We ran scalar-relativistic LDA on a pair of neutral O atoms in vacuum (b = 0 trajectory on the lowest electronic state found, as a function of relative translational energy) (remark: not checked against measurements; the basis may hold a barely bound electron too tightly) and found that its distance of closest approach (at 30 eV) is 0.714 Å. We ran HSE06 + Boltzmann transport with a constant mean free path on Ag1 Ba1 (space group Pnma, No. 62) (structure optimized with r2SCAN, axes chosen so that a > c > b) (remark: the same calculation in r2SCAN missed its lab check; the mean Hall coefficient's sign depends on the scattering that is assumed) and found that its ordinary weak-field Hall coefficient at 295 K (negative if electron-like) (field along a) is 1.18 ×10⁻¹⁰ m³/C, its ordinary weak-field Hall coefficient at 295 K (negative if electron-like) (field along b) is -6.68 ×10⁻¹⁰ m³/C, its ordinary weak-field Hall coefficient at 295 K (negative if electron-like) (field along c) is -1.16 ×10⁻¹⁰ m³/C and its ordinary weak-field Hall coefficient at 295 K (negative if electron-like) (averaged over directions) is -2.22 ×10⁻¹⁰ m³/C.